First-principles data

We ran DFT (r2SCAN) on GaScIn2N4 (space group C2/m) and found that its average distance from the Ga site to its 6 nearest neighbors is 2.191 Å.

When Ga4Se3S2 (space group C2/m) is calculated with DFT (r2SCAN), the average distance from the Ga site to its 6 nearest neighbors is 2.626 Å.

When GaInCu2O4 (space group P2/m) is calculated with DFT (r2SCAN), the average distance from the Ga site to its 6 nearest neighbors is 2.018 Å.

We ran r²SCAN+D3(BJ) on GaSbSeTe2 (space group C2/m) and found that its average distance from the Ga site to its 6 nearest neighbors is 2.967 Å.

We ran hybrid DFT (HSE06) on Hf2Ga2O7 (space group C2/m) and found that its average distance from the Ga site to its 6 nearest neighbors is 2.183 Å.

We ran DFT (r2SCAN) on GaLuK2O4 (space group P2/m) and found that its average distance from the Ga site to its 6 nearest neighbors is 2.098 Å.